r²SCAN+rVV10 gives K3Na3MgCl8 [R-3m] a mean Bader charge (K) of 0.85 e, a mean Bader charge (Na) of 0.88 e, a mean Bader charge (Mg) of 1.74 e and a mean Bader charge (Cl) of -0.87 e.